Relaxed structures from a DFT study of HI adsorbed on Ru(0001) precovered with 1.9 (MeCp) per nm²

They can include metastable forms and reference structures, such as a clean host or a free molecule. Learned potentials proposed many of the starting structures, and made any amorphous part.

A slab (C18H22IRu100), relaxed in rev-vdW-DF2 with the first 50 atoms held:
141
Lattice="13.5531 0 0 -6.7765 11.7373 0 0 0 22.5" pbc="T T F"
Ru 0 1.565 6
Ru 2.711 1.565 6
Ru 5.421 1.565 6
Ru 8.132 1.565 6
Ru 10.842 1.565 6
Ru -1.355 3.912 6
Ru 1.355 3.912 6
Ru 4.066 3.912 6
Ru 6.777 3.912 6
Ru 9.487 3.912 6
Ru -2.711 6.26 6
Ru 0 6.26 6
Ru 2.711 6.26 6
Ru 5.421 6.26 6
Ru 8.132 6.26 6
Ru -4.066 8.607 6
Ru -1.355 8.607 6
Ru 1.355 8.607 6
Ru 4.066 8.607 6
Ru 6.776 8.607 6
Ru -5.421 10.955 6
Ru -2.711 10.955 6
Ru 0 10.955 6
Ru 2.711 10.955 6
Ru 5.421 10.955 6
Ru 1.355 0.782 8.138
Ru 4.066 0.782 8.138
Ru 6.777 0.782 8.138
Ru 9.487 0.782 8.138
Ru 12.198 0.782 8.138
Ru 0 3.13 8.138
Ru 2.711 3.13 8.138
Ru 5.421 3.13 8.138
Ru 8.132 3.13 8.138
Ru 10.843 3.13 8.138
Ru -1.355 5.477 8.138
Ru 1.355 5.477 8.138
Ru 4.066 5.477 8.138
Ru 6.777 5.477 8.138
Ru 9.487 5.477 8.138
Ru -2.711 7.825 8.138
Ru 0 7.825 8.138
Ru 2.711 7.825 8.138
Ru 5.421 7.825 8.138
Ru 8.132 7.825 8.138
Ru -4.066 10.172 8.138
Ru -1.355 10.172 8.138
Ru 1.355 10.172 8.138
Ru 4.066 10.172 8.138
Ru 6.777 10.172 8.138
Ru -0.004 1.565 10.257
Ru 2.719 1.567 10.256
Ru 5.414 1.563 10.281
Ru 8.136 1.56 10.281
Ru 10.841 1.561 10.275
Ru -1.353 3.908 10.27
Ru 1.361 3.906 10.282
Ru 4.067 3.92 10.292
Ru 6.776 3.919 10.276
Ru 9.487 3.918 10.287
Ru -2.705 6.255 10.257
Ru 0.004 6.256 10.261
Ru 2.713 6.255 10.274
Ru 5.41 6.262 10.252
Ru 8.133 6.256 10.257
Ru -4.073 8.593 10.28
Ru -1.353 8.608 10.285
Ru 1.36 8.61 10.266
Ru 4.057 8.607 10.288
Ru 6.772 8.605 10.287
Ru 0.002 10.948 10.278
Ru -5.427 10.959 10.265
Ru -2.708 10.96 10.277
Ru 2.708 10.952 10.26
Ru 5.418 10.957 10.282
Ru 4.046 0.748 12.341
Ru 9.488 0.791 12.326
Ru 8.179 3.109 12.314
Ru 10.819 3.125 12.32
Ru 2.732 3.162 12.341
Ru -1.362 5.467 12.314
Ru 1.379 5.463 12.323
Ru 4.058 5.465 12.335
Ru -2.694 7.821 12.32
Ru -0.013 7.808 12.345
Ru 5.397 7.842 12.338
Ru -4.038 10.176 12.318
Ru -1.4 10.184 12.327
Ru 4.089 10.172 12.318
Ru 6.757 10.163 12.321
Ru 1.368 0.761 12.356
Ru 6.783 0.78 12.353
Ru 12.189 0.785 12.439
Ru -0.009 3.146 12.38
Ru 5.392 3.131 12.362
Ru 6.772 5.465 12.369
Ru 9.503 5.478 12.443
Ru 2.722 7.823 12.417
Ru 8.135 7.844 12.367
Ru 1.368 10.17 12.43
C 1.039 2.256 14.434
C 7.061 6.916 14.42
C 13.055 0.487 14.535
C 0.942 0.804 14.474
C 12.317 1.718 14.534
C -0.283 2.854 14.521
C 8.724 5.261 14.536
C 7.261 5.479 14.479
C 9.367 6.549 14.515
C 1.611 7.432 14.486
C 8.339 7.613 14.501
C 0.273 8.029 14.461
C 2.595 8.48 14.54
C 0.476 9.483 14.494
C 1.883 9.784 14.578
I 5.817 1.729 14.701
H 1.944 2.796 14.74
H 6.124 7.395 14.731
H 1.806 6.413 14.825
H -0.299 10.171 14.846
H -3.191 6.73 14.929
H 1.693 0.197 14.983
H 11.314 1.821 14.954
H 9.162 4.375 14.998
H -1.503 4.566 15.049
H 6.557 4.826 14.998
H -0.565 7.562 14.988
H 3.571 8.354 15.013
H 5.9 11.293 14.959
H -4.131 9.41 15.052
H 3.498 11.129 15.091
H 8.659 0.125 15.202
H 0.248 4.831 15.218
H 7.649 9.545 15.171
C -0.552 4.088 15.345
C -5.052 8.864 15.326
C 2.449 10.935 15.37
H 7.131 2.428 15.675
H -0.617 3.832 16.421
H 8.554 8.619 16.404
H 2.422 10.702 16.451

A slab (C18H22IRu100), relaxed in rev-vdW-DF2 with the first 50 atoms held:
141
Lattice="13.5531 0 0 -6.7765 11.7373 0 0 0 22.5" pbc="T T F"
Ru 0 1.565 6
Ru 2.711 1.565 6
Ru 5.421 1.565 6
Ru 8.132 1.565 6
Ru 10.842 1.565 6
Ru -1.355 3.912 6
Ru 1.355 3.912 6
Ru 4.066 3.912 6
Ru 6.777 3.912 6
Ru 9.487 3.912 6
Ru -2.711 6.26 6
Ru 0 6.26 6
Ru 2.711 6.26 6
Ru 5.421 6.26 6
Ru 8.132 6.26 6
Ru -4.066 8.607 6
Ru -1.355 8.607 6
Ru 1.355 8.607 6
Ru 4.066 8.607 6
Ru 6.776 8.607 6
Ru -5.421 10.955 6
Ru -2.711 10.955 6
Ru 0 10.955 6
Ru 2.711 10.955 6
Ru 5.421 10.955 6
Ru 1.355 0.782 8.138
Ru 4.066 0.782 8.138
Ru 6.777 0.782 8.138
Ru 9.487 0.782 8.138
Ru 12.198 0.782 8.138
Ru 0 3.13 8.138
Ru 2.711 3.13 8.138
Ru 5.421 3.13 8.138
Ru 8.132 3.13 8.138
Ru 10.843 3.13 8.138
Ru -1.355 5.477 8.138
Ru 1.355 5.477 8.138
Ru 4.066 5.477 8.138
Ru 6.777 5.477 8.138
Ru 9.487 5.477 8.138
Ru -2.711 7.825 8.138
Ru 0 7.825 8.138
Ru 2.711 7.825 8.138
Ru 5.421 7.825 8.138
Ru 8.132 7.825 8.138
Ru -4.066 10.172 8.138
Ru -1.355 10.172 8.138
Ru 1.355 10.172 8.138
Ru 4.066 10.172 8.138
Ru 6.777 10.172 8.138
Ru 10.845 1.565 10.239
Ru 0.007 1.568 10.272
Ru 2.717 1.562 10.264
Ru 5.417 1.57 10.26
Ru 8.134 1.573 10.266
Ru -1.363 3.918 10.284
Ru 1.364 3.913 10.259
Ru 4.061 3.909 10.276
Ru 6.775 3.914 10.28
Ru 9.478 3.911 10.273
Ru -2.718 6.267 10.287
Ru -0.007 6.269 10.271
Ru 2.702 6.257 10.271
Ru 5.42 6.259 10.282
Ru 8.129 6.264 10.263
Ru -4.072 8.611 10.266
Ru -1.361 8.61 10.26
Ru 1.35 8.612 10.277
Ru 4.072 8.616 10.276
Ru 6.782 8.605 10.286
Ru -2.709 10.946 10.274
Ru 5.416 10.945 10.268
Ru -5.419 10.953 10.291
Ru 0.005 10.961 10.276
Ru 2.71 10.954 10.274
Ru 1.37 0.747 12.326
Ru 12.217 0.741 12.317
Ru 4.086 0.791 12.32
Ru 6.752 0.816 12.318
Ru -0.004 3.114 12.338
Ru 5.411 3.127 12.324
Ru -1.387 5.481 12.315
Ru 4.096 5.452 12.308
Ru 6.764 5.487 12.326
Ru 9.467 5.507 12.323
Ru 8.13 7.809 12.334
Ru -4.108 10.175 12.332
Ru 1.369 10.188 12.325
Ru 4.075 10.2 12.332
Ru 6.783 10.19 12.336
Ru 9.487 0.768 12.379
Ru 2.722 3.112 12.448
Ru 10.817 3.133 12.362
Ru 1.384 5.46 12.373
Ru -2.715 7.829 12.441
Ru -0.01 7.816 12.359
Ru 2.72 7.834 12.353
Ru 5.453 7.833 12.371
Ru -1.357 10.205 12.372
Ru 8.101 3.157 12.456
C 10.393 1.66 14.424
C 0.312 4.485 14.417
C -0.286 9.318 14.416
C 9.052 1.109 14.48
C 8.126 2.26 14.538
C 1.731 2.626 14.513
C 0.319 3.032 14.46
C 10.324 3.118 14.473
C 1.676 4.978 14.487
C -1.915 7.63 14.539
C -0.456 7.874 14.473
C -2.583 8.904 14.522
C -1.576 9.986 14.512
C 8.888 3.478 14.571
C 2.571 3.793 14.581
H 11.273 1.091 14.74
H -0.557 5.079 14.718
I 4.044 8.288 14.703
H 0.647 9.811 14.722
H 2.04 1.651 14.9
H 8.955 5.625 14.944
H -3.588 9.063 14.92
H 8.838 0.163 14.983
H 7.127 2.189 14.975
H -0.46 2.452 14.955
H 11.069 3.695 15.03
H 1.933 5.901 15.013
H -2.345 6.744 15.008
H 0.259 7.249 15.012
H 4.072 0.015 15.056
H 4.499 4.668 15.068
H 5.836 0.201 15.188
H 7.37 4.881 15.224
H 4.42 2.904 15.263
C 8.453 4.712 15.315
C -1.772 11.232 15.336
C 3.846 3.837 15.381
H 3.818 6.898 15.799
H 8.705 4.605 16.388
H -1.828 10.981 16.413
H 3.613 3.972 16.455

A slab (C18H22IRu100), relaxed in rev-vdW-DF2 with the first 50 atoms held:
141
Lattice="13.5531 0 0 -6.7765 11.7373 0 0 0 22.5" pbc="T T F"
Ru 0 1.565 6
Ru 2.711 1.565 6
Ru 5.421 1.565 6
Ru 8.132 1.565 6
Ru 10.842 1.565 6
Ru -1.355 3.912 6
Ru 1.355 3.912 6
Ru 4.066 3.912 6
Ru 6.777 3.912 6
Ru 9.487 3.912 6
Ru -2.711 6.26 6
Ru 0 6.26 6
Ru 2.711 6.26 6
Ru 5.421 6.26 6
Ru 8.132 6.26 6
Ru -4.066 8.607 6
Ru -1.355 8.607 6
Ru 1.355 8.607 6
Ru 4.066 8.607 6
Ru 6.776 8.607 6
Ru -5.421 10.955 6
Ru -2.711 10.955 6
Ru 0 10.955 6
Ru 2.711 10.955 6
Ru 5.421 10.955 6
Ru 1.355 0.782 8.138
Ru 4.066 0.782 8.138
Ru 6.777 0.782 8.138
Ru 9.487 0.782 8.138
Ru 12.198 0.782 8.138
Ru 0 3.13 8.138
Ru 2.711 3.13 8.138
Ru 5.421 3.13 8.138
Ru 8.132 3.13 8.138
Ru 10.843 3.13 8.138
Ru -1.355 5.477 8.138
Ru 1.355 5.477 8.138
Ru 4.066 5.477 8.138
Ru 6.777 5.477 8.138
Ru 9.487 5.477 8.138
Ru -2.711 7.825 8.138
Ru 0 7.825 8.138
Ru 2.711 7.825 8.138
Ru 5.421 7.825 8.138
Ru 8.132 7.825 8.138
Ru -4.066 10.172 8.138
Ru -1.355 10.172 8.138
Ru 1.355 10.172 8.138
Ru 4.066 10.172 8.138
Ru 6.777 10.172 8.138
Ru 2.71 6.261 10.247
Ru -2.706 10.958 10.241
Ru 0.003 1.566 10.286
Ru 2.703 1.564 10.273
Ru 5.416 1.573 10.271
Ru 8.142 1.571 10.258
Ru 10.838 1.561 10.269
Ru -1.352 3.917 10.288
Ru 1.349 3.912 10.265
Ru 4.061 3.917 10.285
Ru 6.774 3.923 10.26
Ru 9.48 3.91 10.27
Ru -2.711 6.267 10.277
Ru 0.003 6.267 10.264
Ru 5.423 6.265 10.269
Ru 8.126 6.253 10.263
Ru -4.066 8.605 10.286
Ru -1.358 8.6 10.28
Ru 1.356 8.604 10.279
Ru 4.061 8.612 10.288
Ru 6.782 8.614 10.283
Ru -5.423 10.959 10.26
Ru 0.005 10.96 10.278
Ru 2.713 10.96 10.271
Ru 5.415 10.962 10.271
Ru 6.782 0.78 12.337
Ru 12.186 0.788 12.33
Ru -0.027 3.135 12.325
Ru 2.723 3.16 12.317
Ru 5.394 3.179 12.325
Ru 10.873 3.152 12.316
Ru -1.383 5.466 12.328
Ru 4.084 5.452 12.327
Ru 6.766 5.464 12.334
Ru 9.501 5.481 12.325
Ru -2.714 7.802 12.325
Ru -1.358 10.169 12.311
Ru 1.355 10.166 12.314
Ru 4.1 10.204 12.324
Ru 6.742 10.218 12.321
Ru 4.051 0.798 12.364
Ru 8.151 3.15 12.378
Ru 1.349 5.482 12.374
Ru 2.72 7.844 12.381
Ru 8.147 7.81 12.358
Ru 5.435 7.856 12.353
Ru -4.061 10.167 12.357
Ru 1.336 0.804 12.459
Ru 9.498 0.78 12.465
Ru -0.031 7.85 12.46
C 7.099 2.222 14.419
C 2.484 6.74 14.445
C -3.059 11.109 14.406
C 8.582 0.408 14.538
C 3.582 0.819 14.476
C 7.151 0.767 14.458
C 8.442 2.756 14.502
C 1.205 6.028 14.478
C 2.243 8.165 14.482
C 0.774 8.35 14.522
C -4.372 10.494 14.468
C -5.35 11.597 14.538
C 2.13 1.113 14.572
C 9.374 1.606 14.598
C 0.141 7.055 14.567
H 6.213 2.8 14.707
I 6.729 7.405 14.693
H -2.149 10.576 14.706
H 3.421 6.28 14.773
H 2.94 8.867 14.946
H 6.39 0.183 14.981
H 4.306 1.439 15.01
H 2.197 3.234 14.976
H 8.662 3.706 14.995
H 1.1 5.1 15.048
H -1.615 5.845 14.989
H 0.311 9.236 14.966
H -4.535 9.538 14.968
H 2.147 11.2 14.964
H -6.345 11.466 14.97
H 11.251 2.595 15.066
H 0.579 2.507 15.174
H -1.861 7.589 15.214
H 11.285 0.827 15.258
C 1.657 2.331 15.315
C -1.127 6.776 15.328
C 10.655 1.721 15.381
H 6.667 8.898 15.68
H 1.857 2.211 16.398
H -0.895 6.658 16.404
H 10.421 1.841 16.457

A slab (C18H22IRu100), relaxed in rev-vdW-DF2 with the first 50 atoms held:
141
Lattice="13.5531 0 0 -6.7765 11.7373 0 0 0 22.5" pbc="T T F"
Ru 0 1.565 6
Ru 2.711 1.565 6
Ru 5.421 1.565 6
Ru 8.132 1.565 6
Ru 10.842 1.565 6
Ru -1.355 3.912 6
Ru 1.355 3.912 6
Ru 4.066 3.912 6
Ru 6.777 3.912 6
Ru 9.487 3.912 6
Ru -2.711 6.26 6
Ru 0 6.26 6
Ru 2.711 6.26 6
Ru 5.421 6.26 6
Ru 8.132 6.26 6
Ru -4.066 8.607 6
Ru -1.355 8.607 6
Ru 1.355 8.607 6
Ru 4.066 8.607 6
Ru 6.776 8.607 6
Ru -5.421 10.955 6
Ru -2.711 10.955 6
Ru 0 10.955 6
Ru 2.711 10.955 6
Ru 5.421 10.955 6
Ru 1.355 0.782 8.138
Ru 4.066 0.782 8.138
Ru 6.777 0.782 8.138
Ru 9.487 0.782 8.138
Ru 12.198 0.782 8.138
Ru 0 3.13 8.138
Ru 2.711 3.13 8.138
Ru 5.421 3.13 8.138
Ru 8.132 3.13 8.138
Ru 10.843 3.13 8.138
Ru -1.355 5.477 8.138
Ru 1.355 5.477 8.138
Ru 4.066 5.477 8.138
Ru 6.777 5.477 8.138
Ru 9.487 5.477 8.138
Ru -2.711 7.825 8.138
Ru 0 7.825 8.138
Ru 2.711 7.825 8.138
Ru 5.421 7.825 8.138
Ru 8.132 7.825 8.138
Ru -4.066 10.172 8.138
Ru -1.355 10.172 8.138
Ru 1.355 10.172 8.138
Ru 4.066 10.172 8.138
Ru 6.777 10.172 8.138
Ru 0.001 1.567 10.283
Ru 2.711 1.558 10.26
Ru 5.424 1.57 10.279
Ru 8.136 1.558 10.282
Ru 10.848 1.561 10.284
Ru -1.353 3.917 10.283
Ru 1.349 3.915 10.258
Ru 4.069 3.913 10.266
Ru 6.781 3.911 10.281
Ru 9.491 3.918 10.263
Ru -2.707 6.26 10.26
Ru 0.002 6.26 10.278
Ru 2.708 6.261 10.29
Ru 5.418 6.27 10.284
Ru 8.137 6.266 10.276
Ru -4.07 8.608 10.28
Ru -1.36 8.603 10.271
Ru 1.358 8.614 10.283
Ru 4.068 8.613 10.271
Ru 6.773 8.61 10.277
Ru 2.709 10.949 10.256
Ru -5.418 10.971 10.28
Ru -2.711 10.96 10.268
Ru -0.009 10.956 10.258
Ru 5.43 10.963 10.254
Ru 6.759 0.775 12.327
Ru 9.481 0.798 12.348
Ru 12.22 0.789 12.337
Ru -0.031 3.127 12.333
Ru 5.471 3.092 12.32
Ru 8.118 3.122 12.323
Ru 10.867 3.113 12.32
Ru 2.703 3.151 12.327
Ru 1.352 5.493 12.33
Ru 0.03 7.821 12.321
Ru 2.694 7.795 12.325
Ru 5.437 7.867 12.338
Ru 8.102 7.87 12.334
Ru 6.792 10.148 12.325
Ru -4.062 10.166 12.313
Ru -1.36 10.171 12.317
Ru 1.352 0.775 12.439
Ru 4.069 0.766 12.419
Ru -1.342 5.479 12.439
Ru 4.053 5.506 12.362
Ru 6.781 5.474 12.355
Ru 9.492 5.451 12.355
Ru -2.696 7.843 12.381
Ru 1.343 10.167 12.426
Ru 4.074 10.157 12.393
C 2.692 2.867 14.446
C -3.788 6.889 14.422
C 3.817 11.481 14.434
C 9.36 0.535 14.478
C 3.442 0.623 14.54
C 1.529 1.978 14.489
C 3.869 1.998 14.461
C -2.214 5.153 14.537
C 9.892 5.442 14.477
C -1.501 6.399 14.532
C -2.475 7.516 14.513
C 2.034 9.953 14.538
C 3.509 10.069 14.51
C 1.487 11.284 14.491
C 1.955 0.603 14.588
I 5.495 5.82 14.71
H 8.851 7.413 14.728
H 11.549 0.166 14.764
H 0.547 2.315 14.837
H 4.853 2.341 14.796
H 2.686 3.841 14.941
H 0.496 11.54 14.874
H -1.813 4.231 14.958
H 9.151 4.817 14.979
H -0.502 6.52 14.955
H 1.526 9.106 15.001
H 4.162 9.349 15.005
H -2.739 11.591 15.033
H 8.37 2.368 15.072
H -1.322 9.265 15.08
H -5.313 10.289 15.115
H 10.15 2.428 15.155
C 9.273 1.783 15.321
H -3.085 9.444 15.261
H 6.91 11.437 15.33
C -2.249 8.738 15.368
C -5.554 11.32 15.422
H 5.608 4.367 15.72
H 9.231 1.529 16.398
H -2.17 8.457 16.436
H -5.282 11.436 16.488
